{"formula": "rhombohedral Li-Cu-Zn compound Li₂Cu₃Zn", "sg": "R3̄m", "case": "(022̄1) face", "xc": "r²SCAN", "work function φ [eV]": 3.82}